ordered Mg0.5Hg0.5Se [R3m, No. 160], substitutional Br on the Se site (next to 1 Hg and 3 Mg), on 1 of 14 sublattice sites; PET-OMat-S (machine-learned potential); energy of substitution: -0.2 eV